Calculated properties

Calculations on cubic LaNi2 (110)/cubic HfO2 (110) with r2SCAN+rVV10 yield a d_min (film–substrate) of 1.91 Å and an interface dipole barrier of 0.00 eV.
With r2SCAN+rVV10, we obtain for cubic InAs (110)/2H delafossite AgAlO2 (10-10) an ideal work of separation of 0.82 J m⁻², a d_min (film–substrate) of 2.08 Å and an interface dipole barrier of 0.18 eV.
With r2SCAN+rVV10, we obtain for half-Heusler TaRuSb (110)/orthorhombic Rb2P3 (111) an ideal work of separation of 1.25 J m⁻², a d_min (film–substrate) of 2.25 Å and an interface dipole barrier of 2.69 eV.
Calculations on I4/mmm NbPd3(001) on Pnma Na2S5(011) with r2SCAN+rVV10 (remark: this method failed a lab check: work of separation) yield an ideal work of separation of 3.51 J m⁻².
With r2SCAN+rVV10, we obtain for 1L-PbI2 supported on Nb (110) (remark: the sheet didn't stay whole) a work per unit area to rigidly separate the interface of 2.467 J m⁻², an interfacial spacing of 2.318 Å, a contact work function of 4.680 eV and a vacuum-level shift ΔE_vac upon sheet adsorption of -0.164 eV.
Calculations on a trigonal SiO2 (01-11)/cubic CdS (110) stack with r2SCAN+rVV10 with HSE06 band edges yield a barrier height for holes going from SiO2 to CdS of -2.22 eV and a barrier height for electrons going from CdS to SiO2 of 3.53 eV.
Calculations on the PbZrO3/LaIn0.25Sc0.75O3 heterojunction on a (001) PbZrO3 substrate with a dielectric-dependent hybrid + spin-orbit coupling (remark: this method failed a lab check: barrier for electrons) yield a barrier height for electrons going from PbZrO3 to LaIn0.25Sc0.75O3 of 2.029 eV.
Calculations on 1L-BiOBr supported on Ti (0001) with r2SCAN+rVV10 with HSE06 band edges (remark: the sheet didn't stay whole; this method failed a lab check: a barrier's change between two contacts, against spectra) yield a p-SBH of 2.915 eV.